At the r2SCAN level, orthorhombic MoNi (Pmma) shows a volume of 12.9 Å³ per atom.
According to PBEsol+DMFT, orthorhombic CoNiSi2 (Pmm2) (3/3 superlattice) has a calculated band gap of 0.00 eV.